rev-vdW-DF2 gives Ta((CH3)3CN)(HN(CH3)2)(N(CH3)2)2(NH2) adsorbed on N-terminated ε-TaN(10-11) a d_min(Ta–N), adsorbate Ta to surface N of 2.31 Å, a nearest-neighbor distance from adsorbate Ta to surface Ta of 3.01 Å, a d_min(H–Ta), adsorbate H to surface Ta of 2.23 Å, a d_min(N–Ta), adsorbate N to surface Ta of 2.17 Å, a maximum C–C bond distance in the adsorbate of 1.56 Å and a longest Ta–N bond in the adsorbed species of 2.64 Å.
DFT-PBEsol gives iridium replacing copper at the pure edge (1/2)⟨110⟩ dislocation in copper (Cu) (No. 225) (Burgers vector 1/2⟨110⟩, line along ⟨112⟩, glide plane (111), one defect per 8.7 Å of line) (remark: the same calculation in r2SCAN missed its lab check) an Eb to the dislocation, positive if attractive of 0.07 eV.
r2SCAN-D4/SMD//B3LYP-D4 predicts that the aqueous cleavage of the Si-Sn bond of SiH2(OH)-SnH3 (a cluster model of SiGeSn) by HF (3 further explicit waters, etchant at 1 mol/L, associative path) (remark: this method missed its lab check; the change with temperature is unreliable) has a base-10 logarithm of the per-bond Eyring rate in s⁻¹ at 80 °C and an etchant concentration of 1 mol L⁻¹ of 4.0.
HSE06+D3(BJ) gives a Se vacancy near the interface of amorphous HfO2 on monolayer WSe2 (1.6 Å into the monolayer WSe2 from interface 1, at a site bonded to 3 W) (remark: one site in one model) a net spin moment of the cell at charge -1 of 1 μB, a closest W–W distance across the vacancy at charge -1 of 3.05 Å and a maximum Hirshfeld spin moment on a single atom (W), charge state -1 of 0.53 μB.
CCSD(T)//ωB97X-D3(BJ) predicts that gaseous SiOF (name: fluorooxosilicon) (remark: not checked against measurements; spin-contaminated) has a vertical ionization energy of 10.90 eV.
r2SCAN+rVV10 predicts that the etch step (*C)3SiH + NF2(g) → (*C)3Si• + NHF2(g) (NF2• taking H) on 4H-SiC(0001), with one H on each top Si atom (0.98 nm² cell) (remark: on the hexagonally stacked one of this polytype's two terraces) has a position of the slab's highest occupied electronic level after the step and loss of any gaseous product (vacuum level set to zero) of -5.38 eV, a position of the slab's lowest empty electronic level after the step and loss of any gaseous product (vacuum level set to zero) of -3.63 eV and a dipole moment change Δμz per cell (z pointing out of the surface, after minus before the step, any volatile product removed) of -0.01 e Å.
r2SCAN-D4//ωB97X-D3(BJ) predicts that gaseous SiH3(iPr-amd) (name: (N,N'-diisopropylacetamidinato)silane) (remark: not checked against measurements; the ion is at best metastable) has an E(neutral) − E(anion) at the anion's equilibrium geometry of 0.74 eV.
r2SCAN-D4//ωB97X-D3(BJ) predicts that the gas-phase dissociative electron attachment e⁻ + ZrCp → Zr⁻ + Cp (remark: not checked against measurements; a ground state's spin is unsure; an atom's spin-orbit lowering may be too small) has a thermodynamic threshold energy at 0 K of 3.62 eV.
r2SCAN-D4//ωB97X-D3(BJ) predicts that gaseous IrMe(CO)4 (name: tetracarbonyl(methyl)iridium) (remark: not checked against measurements) has a vertical ionization energy of 8.91 eV, an ionization energy (adiabatic) of 8.10 eV, an adiabatic electron affinity Eea of 0.80 eV and an E(neutral) − E(anion) at the anion's equilibrium geometry of 1.90 eV.
LAK predicts that CsCl-type ZnAg (r2SCAN structure) has a ⟨vF⟩ of 15.5 ×10⁵ m/s.
RPBE//rev-vdW-DF2 gives the dissociation of adsorbed SiH₃SiH₂ into adsorbed SiH₃ and SiH₂ on the Si-terminated Mo₅Si₃(110) surface a reaction barrier measured from the adsorbed reactant of 0.68 eV.
B2GP-PLYP-D3(BJ)//ωB97X-D3(BJ) gives the ionizing collision of an electron with a free C₂F₅ molecule producing CF₃CF + F⁺ + 2e (parent molecule: pentafluoroethyl radical) (remark: not checked against measurements) a thermodynamic threshold energy at 0 K of 22.19 eV.
RPBE//rev-vdW-DF2 predicts that the surface reaction Al(CH₃)₂Cl_ads → Al(CH₃)Cl_ads + CH₃_ads over Mo(321) (remark: this method puts whole depositions too far uphill) has an energy of reaction with all species adsorbed separately of -0.68 eV.
detailed balance with unit sticking on optB88-vdW//rev-vdW-DF2 predicts that EtCpH* on Ir(111) (EtCpH: 1-ethylcyclopentadiene) (remark: the same calculation in rev-vdW-DF2 missed its lab check on binding energies) has a log10 k_des (s⁻¹) at 200 °C of -6.4, a log10 k_des (s⁻¹) at 300 °C of -1.9 and a log10 k_des (s⁻¹) at 400 °C of 1.2.
DFT-HSE06 predicts that a vacant oxygen site near the boundary between amorphous Al₂O₃ and the (2̄01) face of β-phase Ga₂O₃ (1.1 Å into the amorphous Al2O3 from interface 1) (remark: one site in one model; shallow levels aren't counted; a lower structure may be missing) has a stable charge with the Fermi level at the VBM of β-Ga2O3 of 2 e and a stable charge with the Fermi level at the CBM of β-Ga2O3 of 0.00 e.
DFT-HSE06 predicts that copper substituting for boron in c-BN (remark: this method missed its lab check on levels) has an emission FWHM at 300 K for hole capture in charge state -2 of 0.59 eV.